Crystal, Space group, Method, Remark, Result
La2Pt2GaAs, Imm2, DFT (LDA), doubtful: it includes the strain energy of another functional's geometry, energy of formation -1.13 eV per atom
Zn6S5Se, P3m1, PBE+D3(BJ), -, mean electron mass 0.15 electron masses
MnNbCl6, P-31m, rev-vdW-DF2, -, largest spin moment on one atom 4.122 μB
K5PH2, P4/mmm, PET-OMat-S+D3(BJ) (machine-learned potential), -, volume 31.8 Å³ per atom